Formula & Space group & Case & experimental value & Theory & Remark & Result \\
\hline
Sb2GaN2As & #156 & - & - & HSEsol & - & calculated energy band gap 0.72 eV \\
Fe3Si & Fm-3m & -3.6% uniaxial strain along [110], other dimensions held & unstrained Fe3Si (D0_3, Fm-3m): saturation moment per atom = 1.27 μB (6.5 K, bulk, prepared at 800 C) & DFT-HSE06 & - & net magnetic moment μ 1.98 μB per atom \\
Bi3Tl3Se2STe3 & Cm & - & - & OFR2 & - & volume 31.1 Å3/atom \\
Ag2CdGeS3Se & #8 & - & - & HSE12s & without LO-TO splitting & maximum zone-center phonon frequency (no LO-TO splitting) 383 cm^-1 \\
Ba4Ga4Al3Si & #121 & - & - & DFT-PBEsol & doubtful & density of states within about 0.4 eV of the Fermi energy 0.474 states/eV per atom; energy of mixing ΔE_mix (reference states: BaGaAl and BaGaSi, both in space group P4/nmm) 14.11 meV atom⁻¹ \\
MnAl (manganese aluminum) & #221 & (111) biaxial strain, ε = +2% & - & TPSS & - & net magnetic moment μ 1.59 μB per atom \\
ordered Hf0.75Zr0.25O2 & #121 & - & - & MS0 & - & volume 11.1 Å3/atom \\
SrAg2S2 & #141 & - & - & DFT-HSE06 & - & lattice parameter a 6.160 Å; c-axis length 12.81 Å; density 5.021 g cm⁻³; mean nearest-neighbour (NN) spacing 2.504 Å \\
Hf2Mo2C3 & #139 & - & - & DFT-r2SCAN & - & lattice parameter a 4.529 Å; c-axis length 8.585 Å; density 11.03 g cm⁻³; mean nearest-neighbour (NN) spacing 2.150 Å \\
CoAl5 & #123 & - & - & EAM (force field) & - & Hill shear modulus 33.73 GPa; Young's modulus E in the Hill approximation 88.99 GPa; single-crystal elastic constant C11 142.5 GPa; single-crystal elastic constant C12 55.45 GPa; single-crystal elastic constant C13 64.97 GPa; single-crystal elastic constant C33 94.07 GPa \\
YZrZn6 & #187 & - & - & r²SCAN+D3(BJ)-ATM & - & volume 16.8 Å3/atom \\
ordered KNa0.5Li0.5S0.5Se0.5 & #25 & (100) biaxial strain, ε = +0.5% & - & WC & - & volume 25.1 Å3/atom \\
SrGaAlS4 & #125 & - & - & r²SCAN0 & - & calculated E_g^dir 5.201 eV \\
Ag6AsPS8 & Pm & -2.4% uniaxial strain along [100], other dimensions held & - & DD-PBE0 & - & calculated E_g^dir 1.817 eV \\
LaY4 & #87 & - & - & PET-OMAD-S (machine-learned potential) & - & ΔH_f 0.09 eV/atom \\
ordered Mg0.5Cd0.5PbAs2 & #82 & - & - & SevenNet-l3i5 (machine-learned potential) & - & B_0 49 GPa \\